Simulation summary

When the O_As-C_As complex in zinc-blende aluminium arsenide (charge state 0, Cs symmetry) is calculated with r²SCAN (remark: further local modes may be missing), the bond length C-Al (the shortest at the defect, 64-site cell, one k-point) is 1.957 Å, the mean distance from O to 3 Al neighbours (for the defect's O, 64-site cell, one k-point) is 1.935 Å and the net spin moment is 0 μB.